Simulation summary

TASK gives an O vacancy with added S near the interface of monoclinic HfO₂(001) on amorphous SiO₂ (z = 0.2 Å into m-HfO₂, with z = 0 at interface 1) (remark: one site in one model; a metastable level in HSE06; the defect moves or rebonds away from this site; includes a wider rearrangement of the stack; the same calculation in HSE06 missed its lab check) a defect level (+2/+1) measured from the valence band edge of monoclinic HfO₂ of 2.43 eV and a defect level (+1/0) measured from the valence band edge of monoclinic HfO₂ of 0.96 eV.